DFT results

Compound  Space group  Case  Functional  Remark  Result
trigonal Ge2InGaTe5  P3m1  biaxially strained by +0.75% in the (0001) plane  rev-vdW-DF2  doubtful  average DOS within approximately ±0.2 eV of the Fermi level 0.332 states/eV per atom
tetragonal Ni2TlSe2  I4/mmm  -  GGA-PBE  -  average DOS within approximately ±0.2 eV of the Fermi level 0.931 states/eV per atom
rhombohedral Hf2V3N5  R-3m  +1.6% equibiaxial strain in (0001), other strain components zero  GGA-PBEsol  -  average DOS within approximately ±0.2 eV of the Fermi level 0.725 states/eV per atom; direction-averaged in-plane stress σ_ip (positive for tension) 10.25 GPa
monoclinic Mn2IrCo  C2/m  -  GGA-PBEsol  not the ground state  average DOS within approximately ±0.2 eV of the Fermi level 1.464 states/eV per atom; avg. Fermi velocity v_F 2.814 10⁵ m/s; spin polarisation near the Fermi level -9.51 %; largest single-site spin moment (m_max) 0.434 μB
rhombohedral ordered ScTa0.5Nb0.5Se3  R3  pressure: 2 GPa  r2SCAN meta-GGA  -  average DOS within approximately ±0.2 eV of the Fermi level 0.455 states/eV per atom
orthorhombic CoB  Pnma  pressure: 2.5 GPa  GGA-PBE  doubtful  average DOS within approximately ±0.2 eV of the Fermi level 0.190 states/eV per atom
tetragonal Ta2VC3  I4/mmm  biaxially strained by +0.75% in the (001) plane  GGA-PBE  -  average DOS within approximately ±0.2 eV of the Fermi level 0.414 states/eV per atom; strain energy 2.964 meV per atom; direction-averaged in-plane stress σ_ip (positive for tension) 5.670 GPa
orthorhombic V2GeO  Cmmm  pressure: 8 GPa  DFT-LDA  -  average DOS within approximately ±0.2 eV of the Fermi level 0.627 states/eV per atom
rhombohedral Hf2Nb2VC5  R3m  -  SCAN  -  average DOS within approximately ±0.2 eV of the Fermi level 0.320 states/eV per atom
hexagonal ordered Ni2Ge0.5Si0.5  P-6m2  pressure: 6 GPa  GGA-PBE  -  average DOS within approximately ±0.2 eV of the Fermi level 0.583 states/eV per atom
Ti2HfCN2  Imm2  +0.5% uniaxial strain along [100]  GGA-PBE  -  average DOS within approximately ±0.2 eV of the Fermi level 0.361 states/eV per atom
tetragonal LaTiO2Se  P4/mmm  using the LaTiO2S cell parameters  r2SCAN+rVV10  -  average DOS within approximately ±0.2 eV of the Fermi level 0.345 states/eV per atom
fcc In  -  -  rev-vdW-DF2  -  average DOS within approximately ±0.2 eV of the Fermi level 0.433 states/eV per atom; avg. Fermi velocity v_F 14.46 10⁵ m/s
tetragonal AgNiSn  I4/mmm  -  GGA-PBE  -  average DOS within approximately ±0.2 eV of the Fermi level 0.402 states/eV per atom
orthorhombic Ca2CuO3  Immm  using the Sr2CuO3 cell parameters  AM05  -  average DOS within approximately ±0.2 eV of the Fermi level 0.128 states/eV per atom
B2 NiTi  Pm-3m  -  SCAN  -  average DOS within approximately ±0.2 eV of the Fermi level 1.168 states/eV per atom; avg. Fermi velocity v_F 3.736 10⁵ m/s
AgCu5Sn2  Pm  -1% biaxial strain in the (010) plane  optB88-vdW  doubtful  average DOS within approximately ±0.2 eV of the Fermi level 0.270 states/eV per atom
cubic LiAg2Al  Fm-3m  -  PBE+D3(BJ)  -  average DOS within approximately ±0.2 eV of the Fermi level 0.264 states/eV per atom; avg. Fermi velocity v_F 12.45 10⁵ m/s
B11 TiAg  P4/nmm  +1.5% strain along [100], no Poisson relaxation  GGA-PBE  -  average DOS within approximately ±0.2 eV of the Fermi level 0.443 states/eV per atom; avg. Fermi velocity v_F 4.156 10⁵ m/s
MoReSe4  -  2D form, +1.5% uniaxial strain along the shortest lattice vector  rev-vdW-DF2  -  average DOS within approximately ±0.2 eV of the Fermi level 0.502 states/eV per atom; strain energy 1.918 meV per atom; uniaxial membrane stress (negative in compression) 1.233 N/m
NiSiF6  P4/mmm  -  rev-vdW-DF2  -  average DOS within approximately ±0.2 eV of the Fermi level 0.322 states/eV per atom; spin polarisation near the Fermi level -69.43 %; largest single-site spin moment (m_max) 1.063 μB
alpha-MoSi2  I4/mmm  -0.75% biaxial strain in the (110) plane  GGA-PBE  -  average DOS within approximately ±0.2 eV of the Fermi level 0.084 states/eV per atom; strain energy 2.662 meV per atom; direction-averaged in-plane stress σ_ip (positive for tension) -4.143 GPa
trigonal KNaSn7  P3m1  -  GGA-PBEsol  doubtful  average DOS within approximately ±0.2 eV of the Fermi level 0.333 states/eV per atom
trigonal ordered Ge0.5Sn0.5PbC  P3m1  -  GGA-PBE  -  average DOS within approximately ±0.2 eV of the Fermi level 0.434 states/eV per atom
hexagonal ordered Si0.5Ge0.5  P63/mmc  -  revPBE  -  average DOS within approximately ±0.2 eV of the Fermi level 0.364 states/eV per atom; avg. Fermi velocity v_F 11.05 10⁵ m/s
Ba2Mn3As2O2  I-4m2  -  GGA-PBE  -  average DOS within approximately ±0.2 eV of the Fermi level 0.374 states/eV per atom; largest single-site spin moment (m_max) 3.878 μB
tetragonal Hf2PtCu  P4/mmm  -  r2SCAN+SOC  doubtful  average DOS within approximately ±0.2 eV of the Fermi level 0.744 states/eV per atom
monoclinic Ni2InSb  P21  pressure: 3 GPa  DFT-LDA  -  average DOS within approximately ±0.2 eV of the Fermi level 0.437 states/eV per atom
IrTe2  P-3m1  -1.5% biaxial strain in the (11-20) plane  r2SCAN+D3(BJ)  -  average DOS within approximately ±0.2 eV of the Fermi level 0.525 states/eV per atom; avg. Fermi velocity v_F 6.205 10⁵ m/s; strain energy 3.282 meV per atom; direction-averaged in-plane stress σ_ip (positive for tension) -1.569 GPa
PdAu  R-3m  +0.5% biaxial strain in the (0001) plane  PW91  -  average DOS within approximately ±0.2 eV of the Fermi level 0.628 states/eV per atom; avg. Fermi velocity v_F 5.204 10⁵ m/s
hexagonal CdTe  P63/mmc  -  PBE+D3(BJ)  -  average DOS within approximately ±0.2 eV of the Fermi level 0.206 states/eV per atom; avg. Fermi velocity v_F 4.948 10⁵ m/s
tetragonal CoNi3Ge2Si2  P4mm  +0.8% axial strain in the [001] direction  DFT-LDA  -  average DOS within approximately ±0.2 eV of the Fermi level 0.228 states/eV per atom